{"compound": "reaction HCOOH* → HCO* + OH* on Ru(0001) precovered with 1.3 hfac per nm²", "system": "1.59 nm² cell, hfac: hexafluoroacetylacetonate", "method": "rev-vdW-DF2", "remark": "this method missed its lab check on clean surfaces' barriers; the clean surface's cell may differ in width", "TS energy shift, covered minus clean surface, gas-referenced [eV]": -0.16}
{"compound": "*CH3CH2OH → *CH2CH2OH + *H on Mo(110) predosed with chlorine to 8.9 atoms nm⁻²", "system": "simulation cell of 1.12 nm² in the surface plane", "method": "rev-vdW-DF2", "remark": "this method missed its lab check on clean surfaces' barriers; the layer rearranges into a higher form than its reference, and a lower one may exist; it binds differently on the clean surface", "TS energy shift, covered minus clean surface, gas-referenced [eV]": 1.79}
{"compound": "transfer of one hydrogen atom from NH3* to the surface, leaving NH2*, on Rh(111) initially covered with 1.9 EtCp groups/nm²", "system": "simulation cell of 1.57 nm² in the surface plane", "method": "optB88-vdW//rev-vdW-DF2", "remark": "the same calculation in rev-vdW-DF2 missed its lab check on clean surfaces' barriers; the clean surface's cell may differ in width", "TS energy shift, covered minus clean surface, gas-referenced [eV]": 0.16}